First-principles data

Calculations on Ag2SiSe3 (space group Cmc21) with DFT-LDA yield a directionally averaged hole effective mass (harmonic mean) of 0.652 mₑ.
Calculations on the hafnium titanium tungsten arsenide HfTi3W4As8 (space group Cm) with PET-OMAD-S (machine-learned potential) yield a K0 of 147 GPa.
Calculations on Pt substituting for Rh (PtRh) (next to 3 Ge and 8 Zn) in Rh2Zn4GeSi (space group P-6m2) (1 in 8) with HSE yield an electronic DOS in a window of about ±0.4 eV centered on the Fermi energy of 0.142 states/eV per atom.
With HSE, we obtain for Re substituting for Mg (4-fold site) in Mg2SiO4 (space group Cmc21) (1 in 12) (remark: doubtful) a computed largest Eg near the Fermi energy of 2.183 eV. Experiment gives undoped Mg2SiO4 (forsterite, Pnma) an optical gap of 7.5 eV (single crystal, onset of absorption, possibly excitonic, band gap may be higher, optical transmission).
Calculations on the (110) surface of CoAg2Al2 (space group I4mm) (14.6 Å film) with r2SCAN+rVV10 yield a work function of 4.72 eV.
Calculations on the magnesium cadmium mercury selenide MgCdHg2Se4 (space group I-42m) with GGA-PBEsol yield a K0 of 50 GPa.
With GGA-PBEsol, we obtain for the (110) intermetallic Sc2ZrPd surface (space group P4/mmm) (9.3 Å film) a work function of 3.56 eV.
Calculations on intermetallic ZnSn2 (space group Fm-3m) with GGA-PBEsol (remark: doubtful) yield an electronic DOS in a window of about ±0.4 eV centered on the Fermi energy of 0.326 states/eV per atom.
Calculations on HfZr3S7Se (space group P3m1) with M06 yield a computed largest Eg near the Fermi energy of 1.973 eV and a computed occupied-unoccupied gap of 1.973 eV.
Calculations on intermetallic Ta2PdAl3 (space group P63/mmc) with GGA-PBEsol yield a volume of 15.2 Å^3/atom.
With r2SCAN+rVV10, we obtain for a (110)-oriented surface of potassium tantalum nitride KTaN2 (space group I-42d) (4.1 Å film) an ionization potential (IP) of 3.78 eV.
Calculations on CaZnP (space group C2/m) with PET-OMat-S (machine-learned potential) yield a G_VRH of 28.42 GPa, an isotropic Young's modulus in the Voigt–Reuss–Hill (VRH) scheme of 72.86 GPa, a polycrystalline Poisson's ratio ν (Hill average) of 0.282, a polycrystalline P-wave velocity of 5.164 km/s, a vt (polycrystal) of 2.847 km/s and a Debye temperature from elastic wave velocities of 339.5 K.